Calculated properties

[Sb(C2H3O2)2(OH)(H2O)](aq), seesaw, singlet, ligand bound by 2 carboxyl O; ligand, in any protonation state: acetate; ωB97M-V/SMD//B3LYP-D4 with no outer waters; lowest antimony–carboxyl oxygen Wiberg bond order: 0.49; Sb–O(ligand carboxyl) Wiberg bond order (max.): 0.54; Sb–hydroxido Wiberg BO: 0.75; Wiberg bond index between antimony and the aqua ligand: 0.19